{"compound": "Pb2CdS3", "space_group": "Immm, #71", "system": "+0.8% biaxial strain in the (001) plane", "method": "PBEsol", "remark": "doubtful", "mean electronic relative permittivity": 14.36, "long-wavelength refractive index (mean over directions)": 3.790}
{"compound": "TaHfSi2C4", "space_group": "P3m1, #156", "method": "HSE06", "formation energy [eV per atom]": -0.06}